DFT results

With RPBE//rev-vdW-DF2, we obtain for the dissociation of Ru(acac)2* into Ru(CH<sub>3</sub>C(O)CHC(CH<sub>2</sub>)O)(acac)* and H* on the Ru(0001) surface (acac: acetylacetonate) a forward barrier E<sub>a</sub>,fwd, referenced to the adsorbed reactant of 0.34 eV.